{"compound": "trigonal intermetallic WMoCu2Al8", "space_group": "P312", "system": "neutral interstitial B atom, relative to the pure elements, supercell of 36 atoms", "method": "DFT (PBEsol)", "ΔE_f [eV]": 0.38}
{"compound": "cubic intermetallic SrAuBi", "space_group": "F-43m", "system": "neutral antisite Bi on the Au sublattice, relative to the pure elements, supercell of 24 atoms", "method": "hybrid DFT (HSE06)", "remark": "doubtful: it includes the strain energy of another functional's geometry", "ΔE_f [eV]": 2.30}
{"compound": "orthorhombic Cs4AuBr3 (cesium gold bromide)", "space_group": "Cmmm", "system": "neutral antisite Au on the Br sublattice (site 2 of 2), relative to the pure elements, supercell of 32 atoms", "method": "DFT (r2SCAN)", "ΔE_f [eV]": 3.63}
{"compound": "Hf3TaRu4", "space_group": "P4/mmm", "system": "neutral Ru vacancy (14-fold site), 32-atom cell, from the pure elements", "method": "r2SCAN+SOC", "remark": "doubtful: it includes the strain energy of another functional's geometry", "ΔE_f [eV]": 1.98}